Mo((CH3)3CN)2(N(CH3)2)2 adsorbed on Mo(110) was studied in detailed balance with unit sticking on r2SCAN+rVV10//rev-vdW-DF2 (remark: the same calculation in rev-vdW-DF2 missed its lab check on binding energies), where its log10 of the desorption rate constant in s⁻¹ at 200 °C equals -32.9, its log10 of the desorption rate constant in s⁻¹ at 300 °C equals -23.0 and its log10 of the desorption rate constant in s⁻¹ at 400 °C equals -16.1.
Within detailed balance with unit sticking on optB88-vdW//rev-vdW-DF2, CH3CH2CH3 on the Al-terminated (001) surface of θ-phase CuAl2 (remark: the same calculation in rev-vdW-DF2 missed its lab check on binding energies) is found to have a log10 of the desorption rate constant in s⁻¹ at 200 °C of 11.7, a log10 of the desorption rate constant in s⁻¹ at 300 °C of 12.2 and a log10 of the desorption rate constant in s⁻¹ at 400 °C of 12.5.
Within detailed balance with unit sticking on r2SCAN+rVV10//rev-vdW-DF2, MoOI2 adsorbed on Si-terminated tetragonal MoSi2(112) (remark: the same calculation in rev-vdW-DF2 missed its lab check on binding energies; some starts fell apart, so it may be short-lived) is found to have a log10 of the desorption rate constant in s⁻¹ at 200 °C of -31.2, a log10 of the desorption rate constant in s⁻¹ at 300 °C of -22.4 and a log10 of the desorption rate constant in s⁻¹ at 400 °C of -16.3.
Al(CH3)2Cl on the Al/Sc-terminated (111) surface of Al3Sc was studied in detailed balance with unit sticking on rev-vdW-DF2 (remark: this method missed its lab check on binding energies; some starts fell apart, so it may be short-lived), where its log10 of the desorption rate constant in s⁻¹ at 200 °C equals 2.8, its log10 of the desorption rate constant in s⁻¹ at 300 °C equals 5.3 and its log10 of the desorption rate constant in s⁻¹ at 400 °C equals 7.0.